With r2SCAN+rVV10, we obtain for VOF3 in Cm an average electron effective mass of 34.00 mₑ.
Calculations on CHO in P-1 with r2SCAN+rVV10 yield an average electron effective mass of 4.00 mₑ.